{"formula": "CsSrNi4As4", "sg": "P4/mmm", "xc": "DFT-PBE", "density [g/cm3]": 5.95, "E_compound − E_competing phases [meV/atom]": 11, "cohesive energy of the solid [eV/atom]": 3.84, "N(E_F) [per eV per atom]": 0.78}